Relaxed structures from a DFT study of the etch step (*Ge)GeH2F + H2O(g) → *GeH + GeH2F(OH)(g) (H2O breaking the last Ge-Ge back bond) on Ge(111), with one H on each top Ge atom

They can include metastable forms, forms that only their symmetry keeps from distorting, and reference structures, such as a clean host or a free molecule. Many lattices were held, and may come from another functional. Learned potentials proposed many of the starting structures, and made any amorphous part.

A slab (1 F, 55 Ge and 19 H atoms), relaxed in r2SCAN+rVV10 with the first 27 atoms held:
75
Lattice="11.9997 0 0 -5.9999 10.3921 0 0 0 25" pbc="T T F"
H 0 0 6
H 4 0 6
H 8 0 6
H -2 3.464 6
H 2 3.464 6
H 6 3.464 6
H -4 6.928 6
H 0 6.928 6
H 4 6.928 6
Ge 0 0 7.541
Ge 4 0 7.541
Ge 8 0 7.541
Ge -2 3.464 7.541
Ge 2 3.464 7.541
Ge 6 3.464 7.541
Ge -4 6.928 7.541
Ge 0 6.928 7.541
Ge 4 6.928 7.541
Ge 0 2.309 8.358
Ge 4 2.309 8.358
Ge 8 2.309 8.358
Ge -2 5.773 8.358
Ge 2 5.773 8.358
Ge 6 5.773 8.358
Ge -4 9.237 8.358
Ge 0 9.237 8.358
Ge 4 9.237 8.358
Ge -0.003 2.313 10.797
Ge 3.996 2.309 10.795
Ge 7.997 2.311 10.795
Ge -2.001 5.773 10.797
Ge 1.994 5.774 10.798
Ge 5.993 5.772 10.797
Ge -4.005 9.238 10.795
Ge -0.005 9.238 10.795
Ge 3.993 9.24 10.797
Ge 1.997 1.154 11.613
Ge 5.998 1.155 11.613
Ge 9.998 1.157 11.615
Ge -0.002 4.619 11.627
Ge 3.994 4.616 11.618
Ge 7.997 4.62 11.615
Ge -2.004 8.083 11.612
Ge 1.994 8.083 11.617
Ge 5.993 8.082 11.612
Ge 5.988 1.149 14.057
Ge 1.993 1.157 14.056
Ge 9.989 1.154 14.059
Ge -0.004 4.617 14.076
Ge 3.989 4.606 14.064
Ge 7.992 4.614 14.059
Ge -2 8.077 14.055
Ge 1.984 8.078 14.063
Ge 6.001 8.085 14.057
Ge 11.992 0.001 14.842
Ge 5.995 3.457 14.846
Ge 9.993 3.46 14.849
Ge 3.998 6.925 14.835
Ge 7.999 6.924 14.842
Ge -2.011 10.385 14.841
Ge 1.991 10.389 14.844
Ge 1.992 3.457 14.866
Ge -0.008 6.923 14.866
H 7.994 -0.001 16.395
H 2.005 3.431 16.412
H 6.001 3.451 16.396
H 9.988 3.453 16.399
H -0.021 6.942 16.411
H 7.996 6.926 16.394
H -2.005 10.384 16.391
H 5.996 10.384 16.394
Ge 3.874 6.852 17.254
F 2.367 5.982 17.543
H 4.944 6.011 17.958
H 3.686 8.2 17.957

A slab (1 F, 55 Ge and 19 H atoms), relaxed in r2SCAN+rVV10 with the first 27 atoms held:
75
Lattice="11.9997 0 0 -5.9999 10.3921 0 0 0 25" pbc="T T F"
H 0 0 6
H 4 0 6
H 8 0 6
H -2 3.464 6
H 2 3.464 6
H 6 3.464 6
H -4 6.928 6
H 0 6.928 6
H 4 6.928 6
Ge 0 0 7.541
Ge 4 0 7.541
Ge 8 0 7.541
Ge -2 3.464 7.541
Ge 2 3.464 7.541
Ge 6 3.464 7.541
Ge -4 6.928 7.541
Ge 0 6.928 7.541
Ge 4 6.928 7.541
Ge 0 2.309 8.358
Ge 4 2.309 8.358
Ge 8 2.309 8.358
Ge -2 5.773 8.358
Ge 2 5.773 8.358
Ge 6 5.773 8.358
Ge -4 9.237 8.358
Ge 0 9.237 8.358
Ge 4 9.237 8.358
Ge 0.003 2.308 10.797
Ge 4.003 2.306 10.795
Ge 8.003 2.308 10.797
Ge -1.997 5.772 10.797
Ge 2.002 5.772 10.796
Ge 6.005 5.773 10.797
Ge -3.996 9.237 10.797
Ge -0.001 9.238 10.796
Ge 4.006 9.237 10.797
Ge 2.005 1.154 11.618
Ge 6.005 1.153 11.617
Ge 10.004 1.153 11.617
Ge 0.004 4.616 11.617
Ge 4.005 4.616 11.609
Ge 8.004 4.616 11.617
Ge -1.997 8.08 11.619
Ge 2.003 8.083 11.608
Ge 6.006 8.082 11.62
Ge 2 1.149 14.061
Ge 6 1.15 14.061
Ge 10.007 1.153 14.06
Ge 0.002 4.616 14.06
Ge 4.003 4.609 14.052
Ge 8.004 4.62 14.06
Ge -2.003 8.08 14.063
Ge 1.995 8.086 14.051
Ge 6.01 8.088 14.068
Ge 8.007 0.001 14.846
Ge -1.998 3.461 14.846
Ge 2.004 3.46 14.844
Ge 6.007 3.461 14.843
Ge 0.002 6.925 14.843
Ge 3.999 6.924 14.828
Ge -1.998 10.389 14.849
Ge 0.003 0.002 14.861
Ge -3.997 6.924 14.86
H 0.007 0.017 16.406
H -1.995 3.46 16.396
H 2.011 3.469 16.395
H 6.006 3.459 16.394
H -3.992 6.916 16.407
H 0.014 6.923 16.395
H -1.995 10.389 16.399
H 2.009 10.385 16.396
Ge 4.092 6.963 17.256
F 5.484 7.98 17.622
H 4.418 5.62 17.919
H 2.918 7.652 17.958

A slab (1 F, 55 Ge and 19 H atoms), relaxed in r2SCAN+rVV10 with the first 27 atoms held:
75
Lattice="11.9997 0 0 -5.9999 10.3921 0 0 0 27.5" pbc="T T F"
H 0 0 6
H 4 0 6
H 8 0 6
H -2 3.464 6
H 2 3.464 6
H 6 3.464 6
H -4 6.928 6
H 0 6.928 6
H 4 6.928 6
Ge 0 0 7.541
Ge 4 0 7.541
Ge 8 0 7.541
Ge -2 3.464 7.541
Ge 2 3.464 7.541
Ge 6 3.464 7.541
Ge -4 6.928 7.541
Ge 0 6.928 7.541
Ge 4 6.928 7.541
Ge 0 2.309 8.358
Ge 4 2.309 8.358
Ge 8 2.309 8.358
Ge -2 5.773 8.358
Ge 2 5.773 8.358
Ge 6 5.773 8.358
Ge -4 9.237 8.358
Ge 0 9.237 8.358
Ge 4 9.237 8.358
Ge 0.001 2.313 10.797
Ge 4 2.308 10.793
Ge 8 2.308 10.794
Ge -1.997 5.77 10.797
Ge 1.997 5.773 10.797
Ge 5.999 5.77 10.795
Ge -3.998 9.238 10.792
Ge -0.002 9.237 10.793
Ge 3.999 9.238 10.795
Ge 2.001 1.154 11.61
Ge 6.001 1.154 11.611
Ge 10.002 1.155 11.614
Ge 0.003 4.619 11.632
Ge 3.999 4.616 11.612
Ge 8.001 4.617 11.612
Ge -1.999 8.08 11.609
Ge 1.998 8.083 11.61
Ge 6.003 8.082 11.604
Ge 2.012 1.165 14.05
Ge -1.985 8.083 14.05
Ge 6.021 8.093 14.045
Ge 6.004 1.156 14.053
Ge 10.005 1.156 14.056
Ge 0.007 4.62 14.08
Ge 4.001 4.615 14.055
Ge 8.007 4.617 14.054
Ge 1.996 8.084 14.053
Ge 0.014 0.008 14.836
Ge 8.006 0.001 14.841
Ge 6.007 3.466 14.843
Ge -3.985 6.927 14.834
Ge 4.017 6.936 14.813
Ge -1.994 10.391 14.836
Ge -1.996 3.462 14.852
Ge 2.007 3.464 14.863
Ge 0.005 6.929 14.863
H 8.005 0.001 16.392
H 2.023 3.432 16.408
H 6.012 3.459 16.394
H 9.994 3.454 16.401
H -3.992 6.93 16.385
H -0.01 6.956 16.408
H -5.984 10.387 16.388
H -1.992 10.387 16.386
Ge 3.908 6.867 17.228
F 2.4 5.998 17.521
H 4.978 6.027 17.931
H 3.72 8.212 17.936

A slab (1 F, 55 Ge, 21 H and 1 O atoms), relaxed in r2SCAN+rVV10 with the first 27 atoms held:
78
Lattice="11.9997 0 0 -5.9999 10.3921 0 0 0 27.5" pbc="T T F"
H 0 0 6
H 4 0 6
H 8 0 6
H -2 3.464 6
H 2 3.464 6
H 6 3.464 6
H -4 6.928 6
H 0 6.928 6
H 4 6.928 6
Ge 0 0 7.541
Ge 4 0 7.541
Ge 8 0 7.541
Ge -2 3.464 7.541
Ge 2 3.464 7.541
Ge 6 3.464 7.541
Ge -4 6.928 7.541
Ge 0 6.928 7.541
Ge 4 6.928 7.541
Ge 0 2.309 8.358
Ge 4 2.309 8.358
Ge 8 2.309 8.358
Ge -2 5.773 8.358
Ge 2 5.773 8.358
Ge 6 5.773 8.358
Ge -4 9.237 8.358
Ge 0 9.237 8.358
Ge 4 9.237 8.358
Ge 0.002 2.307 10.795
Ge 3.999 2.309 10.798
Ge 7.997 2.306 10.794
Ge -1.998 5.771 10.791
Ge 2.005 5.768 10.799
Ge 5.995 5.766 10.798
Ge -3.997 9.236 10.793
Ge -0.001 9.24 10.792
Ge 4 9.237 10.793
Ge 2.002 1.151 11.616
Ge 5.999 1.153 11.618
Ge 10.001 1.154 11.611
Ge 0.002 4.616 11.611
Ge 4 4.612 11.64
Ge 8.002 4.615 11.605
Ge -1.996 8.079 11.609
Ge 1.999 8.081 11.605
Ge 6.003 8.079 11.601
Ge 8.003 4.611 14.044
Ge 1.995 8.084 14.048
Ge 6.016 8.084 14.041
Ge 2.005 1.153 14.059
Ge 5.999 1.155 14.062
Ge 10.001 1.155 14.054
Ge 0.006 4.615 14.052
Ge 4.008 4.589 14.093
Ge -1.989 8.084 14.051
Ge 8.004 0 14.842
Ge -1.994 3.465 14.841
Ge -3.985 6.919 14.827
Ge 0.005 6.92 14.849
Ge 4.008 6.924 14.807
Ge -5.998 10.389 14.837
Ge -1.997 10.387 14.849
Ge 1.99 3.455 14.866
Ge 6.025 3.456 14.87
H 1.949 3.429 16.407
H -1.996 3.464 16.39
H 6.059 3.454 16.412
H -3.988 6.92 16.378
H 0.019 6.928 16.397
H -1.996 10.378 16.398
H 2.01 10.388 16.392
H 5.996 10.363 16.389
Ge 4.025 7.012 17.225
F 2.751 5.88 17.746
H 3.576 8.346 17.825
H 5.278 6.484 17.926
O 4.051 3.454 18.149
H 3.447 4.212 18.129
H 3.805 2.96 18.936

A slab (1 F, 55 Ge, 21 H and 1 O atoms), relaxed in r2SCAN+rVV10 with the first 27 atoms held:
78
Lattice="11.9997 0 0 -5.9999 10.3921 0 0 0 27.5" pbc="T T F"
H 0 0 6
H 4 0 6
H 8 0 6
H -2 3.464 6
H 2 3.464 6
H 6 3.464 6
H -4 6.928 6
H 0 6.928 6
H 4 6.928 6
Ge 0 0 7.541
Ge 4 0 7.541
Ge 8 0 7.541
Ge -2 3.464 7.541
Ge 2 3.464 7.541
Ge 6 3.464 7.541
Ge -4 6.928 7.541
Ge 0 6.928 7.541
Ge 4 6.928 7.541
Ge 0 2.309 8.358
Ge 4 2.309 8.358
Ge 8 2.309 8.358
Ge -2 5.773 8.358
Ge 2 5.773 8.358
Ge 6 5.773 8.358
Ge -4 9.237 8.358
Ge 0 9.237 8.358
Ge 4 9.237 8.358
Ge 0 2.311 10.794
Ge 3.999 2.309 10.791
Ge 8 2.31 10.793
Ge -1.999 5.774 10.794
Ge 1.999 5.774 10.793
Ge 6.001 5.779 10.798
Ge -4.004 9.236 10.798
Ge 0 9.239 10.792
Ge 4.005 9.236 10.798
Ge 2 1.155 11.61
Ge 6 1.156 11.607
Ge 10.001 1.155 11.611
Ge 0.001 4.619 11.613
Ge 4.002 4.617 11.604
Ge 8.001 4.619 11.61
Ge -1.999 8.083 11.607
Ge 2.001 8.084 11.606
Ge 6.002 8.083 11.64
Ge 5.999 1.157 14.049
Ge 4.001 4.608 14.043
Ge -1.998 8.084 14.049
Ge 1.999 8.083 14.047
Ge 2.002 1.157 14.052
Ge 9.999 1.158 14.055
Ge 0 4.618 14.058
Ge 8.001 4.617 14.053
Ge 6.002 8.08 14.093
Ge 0.002 0.011 14.847
Ge 4.002 0 14.838
Ge 7.999 0.001 14.833
Ge -1.999 3.464 14.848
Ge 2.002 3.464 14.843
Ge 6.003 3.464 14.844
Ge 0.002 6.928 14.839
Ge 3.99 6.912 14.824
Ge -3.986 6.92 14.852
H 7.993 0.001 16.384
H 0.016 0.051 16.399
H -1.998 3.461 16.398
H 2.015 3.464 16.394
H 6 3.463 16.393
H -3.952 6.903 16.401
H 0.014 6.935 16.39
H 3.95 6.858 16.368
H -1.993 10.389 16.388
H 6.148 8.032 17.686
H 3.805 9.163 17.874
Ge 4.921 8.346 18.519
O 4.357 6.803 19.164
H 3.617 6.903 19.772
F 5.437 9.299 19.885

A slab (1 F, 55 Ge, 21 H and 1 O atoms), relaxed in r2SCAN+rVV10 with the first 27 atoms held:
78
Lattice="11.9997 0 0 -5.9999 10.3921 0 0 0 27.5" pbc="T T F"
H 0 0 6
H 4 0 6
H 8 0 6
H -2 3.464 6
H 2 3.464 6
H 6 3.464 6
H -4 6.928 6
H 0 6.928 6
H 4 6.928 6
Ge 0 0 7.541
Ge 4 0 7.541
Ge 8 0 7.541
Ge -2 3.464 7.541
Ge 2 3.464 7.541
Ge 6 3.464 7.541
Ge -4 6.928 7.541
Ge 0 6.928 7.541
Ge 4 6.928 7.541
Ge 0 2.309 8.358
Ge 4 2.309 8.358
Ge 8 2.309 8.358
Ge -2 5.773 8.358
Ge 2 5.773 8.358
Ge 6 5.773 8.358
Ge -4 9.237 8.358
Ge 0 9.237 8.358
Ge 4 9.237 8.358
Ge -0.002 2.322 10.8
Ge 3.999 2.307 10.792
Ge 8 2.309 10.793
Ge -1.991 5.767 10.801
Ge 1.988 5.767 10.8
Ge 6.001 5.77 10.792
Ge -4 9.239 10.79
Ge -0.004 9.238 10.792
Ge 3.999 9.238 10.79
Ge 1.997 1.155 11.605
Ge 6.001 1.154 11.611
Ge 10.003 1.154 11.607
Ge 3.998 4.617 11.603
Ge 8.003 4.618 11.609
Ge -2.003 8.08 11.607
Ge 1.999 8.081 11.597
Ge 6.001 8.081 11.599
Ge 0.001 4.619 11.67
Ge 2.006 1.157 14.043
Ge 10.001 1.159 14.047
Ge 4.002 4.601 14.045
Ge -1.992 8.083 14.047
Ge 1.99 8.089 14.036
Ge 6.019 8.088 14.041
Ge 6.001 1.152 14.054
Ge 0.001 4.623 14.137
Ge 8.006 4.614 14.05
Ge 0.005 0.005 14.831
Ge 8.008 0 14.835
Ge 6.009 3.462 14.841
Ge -3.987 6.923 14.837
Ge 4.003 6.927 14.788
Ge -2 10.389 14.836
Ge 2.014 3.452 14.865
Ge 9.99 3.455 14.868
Ge 0.004 6.95 14.87
H 2.101 3.393 16.407
H 9.921 3.407 16.411
H 6.007 3.461 16.393
H -3.997 6.928 16.388
H 0.009 7.065 16.407
H -5.99 10.384 16.384
H -2 10.388 16.387
H 2.009 10.385 16.386
Ge 3.992 6.942 17.205
O -0.021 4.799 17.621
H 0.841 5.23 17.715
F 2.533 6.033 17.675
H 5.117 6.168 17.899
H 3.783 8.304 17.873
H 0.053 3.996 18.145

A slab (1 F, 55 Ge, 21 H and 1 O atoms), relaxed in r2SCAN+rVV10 with the first 27 atoms held:
78
Lattice="11.9997 0 0 -5.9999 10.3921 0 0 0 27.5" pbc="T T F"
H 0 0 6
H 4 0 6
H 8 0 6
H -2 3.464 6
H 2 3.464 6
H 6 3.464 6
H -4 6.928 6
H 0 6.928 6
H 4 6.928 6
Ge 0 0 7.541
Ge 4 0 7.541
Ge 8 0 7.541
Ge -2 3.464 7.541
Ge 2 3.464 7.541
Ge 6 3.464 7.541
Ge -4 6.928 7.541
Ge 0 6.928 7.541
Ge 4 6.928 7.541
Ge 0 2.309 8.358
Ge 4 2.309 8.358
Ge 8 2.309 8.358
Ge -2 5.773 8.358
Ge 2 5.773 8.358
Ge 6 5.773 8.358
Ge -4 9.237 8.358
Ge 0 9.237 8.358
Ge 4 9.237 8.358
Ge -0.001 2.314 10.795
Ge 4.002 2.311 10.791
Ge 7.999 2.306 10.791
Ge -1.992 5.765 10.795
Ge 1.996 5.774 10.8
Ge 5.995 5.77 10.799
Ge -4.003 9.231 10.789
Ge 0.006 9.239 10.792
Ge 4 9.232 10.799
Ge 2.002 1.149 11.587
Ge 6.001 1.153 11.615
Ge 10 1.151 11.606
Ge 0.005 4.616 11.643
Ge 3.996 4.616 11.622
Ge 8.001 4.615 11.605
Ge -1.997 8.081 11.589
Ge 2.001 8.081 11.624
Ge 6.001 8.078 11.627
Ge 2.02 1.171 14.018
Ge 9.99 1.155 14.049
Ge 8 4.606 14.047
Ge -1.97 8.086 14.023
Ge 6.008 1.154 14.059
Ge 0.004 4.615 14.096
Ge 3.993 4.621 14.068
Ge 2.006 8.067 14.069
Ge 6.006 8.081 14.081
Ge 0.017 0.025 14.801
Ge 5.999 3.465 14.849
Ge -3.964 6.923 14.801
Ge -1.999 10.388 14.821
Ge 2.005 10.38 14.85
Ge 2.006 3.452 14.869
Ge 9.997 3.458 14.854
Ge 0 6.928 14.869
Ge 4.014 6.929 14.877
H 8.016 0.006 16.4
H 0.031 0.095 16.362
H 2.021 3.341 16.407
H 9.976 3.442 16.403
H 6.02 3.46 16.4
H -3.902 6.896 16.362
H -0.073 6.986 16.409
H -2.014 10.379 16.372
F 2.164 5.817 17.136
Ge 3.701 6.736 17.273
H 6.717 7.62 17.379
H 5.952 8.944 17.357
O 5.913 8.044 17.712
H 4.571 5.752 18.046
H 3.248 7.966 18.052

A slab (1 F, 55 Ge, 21 H and 1 O atoms), relaxed in r2SCAN+rVV10 with the first 27 atoms held:
78
Lattice="11.9997 0 0 -5.9999 10.3921 0 0 0 27.5" pbc="T T F"
H 0 0 6
H 4 0 6
H 8 0 6
H -2 3.464 6
H 2 3.464 6
H 6 3.464 6
H -4 6.928 6
H 0 6.928 6
H 4 6.928 6
Ge 0 0 7.541
Ge 4 0 7.541
Ge 8 0 7.541
Ge -2 3.464 7.541
Ge 2 3.464 7.541
Ge 6 3.464 7.541
Ge -4 6.928 7.541
Ge 0 6.928 7.541
Ge 4 6.928 7.541
Ge 0 2.309 8.358
Ge 4 2.309 8.358
Ge 8 2.309 8.358
Ge -2 5.773 8.358
Ge 2 5.773 8.358
Ge 6 5.773 8.358
Ge -4 9.237 8.358
Ge 0 9.237 8.358
Ge 4 9.237 8.358
Ge 0.001 2.318 10.799
Ge 4.002 2.31 10.791
Ge 8.001 2.313 10.794
Ge -1.994 5.769 10.801
Ge 1.994 5.77 10.798
Ge 6.004 5.774 10.794
Ge -3.997 9.238 10.792
Ge -0.002 9.24 10.791
Ge 4.002 9.241 10.792
Ge 2.002 1.155 11.606
Ge 6.003 1.156 11.609
Ge 10.003 1.157 11.609
Ge 4.003 4.619 11.603
Ge 8.003 4.62 11.621
Ge -1.998 8.08 11.61
Ge 2.001 8.084 11.595
Ge 6.004 8.084 11.608
Ge 0.002 4.619 11.653
Ge 2.006 1.151 14.047
Ge 5.999 1.161 14.05
Ge 10.002 1.161 14.05
Ge 4.009 4.607 14.045
Ge 1.983 8.092 14.032
Ge 0.001 4.62 14.113
Ge 8 4.621 14.066
Ge -2.003 8.081 14.052
Ge 6.013 8.086 14.052
Ge 0.002 0.004 14.839
Ge 8.003 0.003 14.829
Ge 2.016 3.453 14.847
Ge 3.993 6.931 14.792
Ge -1.993 10.389 14.835
Ge 6.007 3.462 14.86
Ge 9.992 3.459 14.864
Ge -3.996 6.927 14.861
Ge -0.001 6.941 14.86
H 0.01 0.006 16.391
H 2.084 3.408 16.395
H 5.997 3.442 16.405
H 9.949 3.416 16.409
H -3.994 6.94 16.407
H 0.019 7.019 16.404
H -1.994 10.391 16.386
H 2.006 10.377 16.381
Ge 4 6.873 17.207
F 5.423 5.927 17.634
O -0.015 4.725 17.789
H 2.832 6.092 17.836
H 0.89 5.024 17.931
H 4.182 8.203 17.945
H -0.004 3.801 18.058

A slab (1 F, 55 Ge, 21 H and 1 O atoms), relaxed in r2SCAN+rVV10 with the first 27 atoms held:
78
Lattice="11.9997 0 0 -5.9999 10.3921 0 0 0 27.5" pbc="T T F"
H 0 0 6
H 4 0 6
H 8 0 6
H -2 3.464 6
H 2 3.464 6
H 6 3.464 6
H -4 6.928 6
H 0 6.928 6
H 4 6.928 6
Ge 0 0 7.541
Ge 4 0 7.541
Ge 8 0 7.541
Ge -2 3.464 7.541
Ge 2 3.464 7.541
Ge 6 3.464 7.541
Ge -4 6.928 7.541
Ge 0 6.928 7.541
Ge 4 6.928 7.541
Ge 0 2.309 8.358
Ge 4 2.309 8.358
Ge 8 2.309 8.358
Ge -2 5.773 8.358
Ge 2 5.773 8.358
Ge 6 5.773 8.358
Ge -4 9.237 8.358
Ge 0 9.237 8.358
Ge 4 9.237 8.358
Ge 0.003 2.323 10.801
Ge 4.002 2.307 10.792
Ge 8.004 2.309 10.794
Ge -1.987 5.768 10.8
Ge 1.992 5.769 10.8
Ge 6.004 5.772 10.792
Ge -3.994 9.24 10.79
Ge 0.002 9.24 10.792
Ge 4.003 9.241 10.792
Ge 2.001 1.156 11.608
Ge 6.004 1.156 11.612
Ge 10.007 1.157 11.612
Ge 4.002 4.618 11.601
Ge 8.007 4.619 11.607
Ge -1.996 8.081 11.604
Ge 2.004 8.082 11.601
Ge 6.007 8.083 11.597
Ge 0.004 4.619 11.67
Ge 2.01 1.161 14.048
Ge 4.004 4.603 14.041
Ge 8.009 4.614 14.047
Ge -1.988 8.088 14.043
Ge 1.994 8.089 14.042
Ge 6.023 8.094 14.038
Ge 6.004 1.154 14.055
Ge 10.006 1.16 14.053
Ge 0.006 4.62 14.135
Ge 0.01 0.008 14.838
Ge 4.003 -0.001 14.839
Ge 8.011 0.002 14.839
Ge 6.011 3.465 14.839
Ge -3.984 6.924 14.83
Ge 4.013 6.928 14.785
Ge 2.021 3.456 14.872
Ge 9.994 3.458 14.869
Ge 0.004 6.946 14.864
H 2.108 3.404 16.412
H 9.934 3.423 16.412
H 6.011 3.463 16.39
H -3.992 6.931 16.382
H 0.002 7.042 16.405
H -5.985 10.379 16.389
H -1.994 10.385 16.389
H 2.011 10.387 16.39
Ge 4.031 6.92 17.201
O 0.167 4.553 17.708
F 2.496 6.15 17.676
H 0.972 5.091 17.759
H 5.084 6.031 17.87
H 3.961 8.286 17.89
H -0.416 4.93 18.374
